DFT results

LiO (P-6m2, no. 187), (11-20) slab, d_slab = 6.2 Å by HSE12 -> electron affinity 0.88 eV
InSbSTe2 (Pm, no. 6), sheet, 1 ML by vdW-DF (remark: doubtful) -> electron affinity 4.80 eV
Pb4SSe3 (P21/m, no. 11), (001) slab, d_slab = 12.1 Å by HSE06 -> electron affinity 3.16 eV
AuSn4Sb3 (Pmn21), (110) surface, 12.0 Å film by PBEsol -> electron affinity 4.33 eV
WMoSe2Te2 (C2/m), sheet, 2 layers by rev-vdW-DF2 -> electron affinity 3.68 eV
CaAg2S2 (P-3m1), (11-20) surface, 10.3 Å film by HSE06 -> electron affinity 3.36 eV
AlBN2 (R3m), (11-20) surface, 8.5 Å film by LDA -> electron affinity 2.95 eV
La2Se3 (P21/m, no. 11), (110) slab, d_slab = 11.3 Å by HSE06 -> electron affinity 4.03 eV
Ga6Se5S (Cm, no. 8), sheet, 2-layer stack by HSE06+D3(BJ) (remark: doubtful) -> electron affinity 3.57 eV
CuBSSe (Cc, no. 9), (010) slab, d_slab = 3.6 Å by r²SCAN -> electron affinity 3.78 eV
MnTlAsI6 (P312, no. 149), (11-20) slab, d_slab = 11.0 Å by PBEsol -> electron affinity 4.18 eV
LiKS, (100) film, thickness ≈ 13 Å, Cs substituted for the outermost K by SCAN+rVV10 -> electron affinity 0.83 eV
NaKRbSb (F-43m, no. 216), (110) slab, d_slab = 14.4 Å by HSE06 -> electron affinity 1.59 eV
Ga5P4As (I-4m2, no. 119), (100) slab, d_slab = 3.9 Å by HSE06 -> electron affinity 3.39 eV
WZnO4, (001) film, ~8 Å thick ({101} of the parent tetragonal lattice) by r²SCAN -> electron affinity 4.95 eV
GaRbPH (P3m1, no. 156), (11-20) slab, d_slab = 3.9 Å by r²SCAN -> electron affinity 1.24 eV
BaCaC2O6 (P21/m), (010) surface, 7.8 Å film by HSE06 -> electron affinity 1.47 eV
Cd3ZnSTe3 (R3m), (11-20) surface, 6.6 Å film by r²SCAN -> electron affinity 3.68 eV
BaAg2GeS4 (I222), (001) surface, 4.0 Å film by r²SCAN -> electron affinity 3.39 eV
Ca2PN3 (Cmce, no. 64), (001) slab, d_slab = 16.8 Å by r²SCAN -> electron affinity 1.28 eV
Cs2LiCrBr6 (P-3m1), (10-10) surface, 12.9 Å film by vdW-DF2 -> electron affinity 3.82 eV
ZnSe (Pmmn), (100) surface, 8.0 Å film by PBEsol -> electron affinity 3.96 eV [measured: ZnSe (F-43m): electron affinity 4.09 eV (300 K)]
AgMgCl3 (R-3, no. 148), (11-20) slab, d_slab = 13.0 Å by r²SCAN -> electron affinity 3.81 eV
LiGaO2 (I-42d), (110) surface, 7.9 Å film by r²SCAN -> electron affinity 3.26 eV